Simulation summary

## HfSeTe (P3m1), P = 2 GPa
PBE+D3(BJ) results
total DOS at the Fermi energy: 0.274 states/eV per atom
average Fermi velocity: 4.357 10⁵ m/s

## strontium digallide (SrGa2) (P6/mmm)
PBEsol results
total DOS at the Fermi energy: 0.421 states/eV per atom
average Fermi velocity: 5.867 10⁵ m/s

## TiTa intermetallic (Cmmm), -0.5% (010) biaxial strain
LDA results
total DOS at the Fermi energy: 1.865 states/eV per atom
average Fermi velocity: 3.440 10⁵ m/s

## MnNi3 intermetallic (Pm-3m), +1.6% (110) biaxial strain
LAK results
total DOS at the Fermi energy: 0.357 states/eV per atom
average Fermi velocity: 5.540 10⁵ m/s
spin polarisation in the vicinity of the Fermi level: -23.86 %
largest atomic spin magnetic moment: 3.529 μ_B
experiment: unstrained MnNi3 (Pm-3m): ordered moment 3.2 μB (for Mn, ordered alloy)

## RuNiGa2 intermetallic (P4/mmm), sheared by +4.5% between the [100] and [001] axes
LDA results
total DOS at the Fermi energy: 0.350 states/eV per atom
average Fermi velocity: 5.453 10⁵ m/s
energy relative to the unstrained structure: 7.307 meV/atom
σ_shear: 4.174 GPa

## SnSb2O4 (R-3m)
PBE+D3(BJ) results
total DOS at the Fermi energy: 0.171 states/eV per atom

## CdIn2GeO4 (P-3m1)
PBE+D3(BJ) results
total DOS at the Fermi energy: 0.288 states/eV per atom

## titanium (Ti) (Im-3m)
PBE results
total DOS at the Fermi energy: 2.178 states/eV per atom
average Fermi velocity: 2.922 10⁵ m/s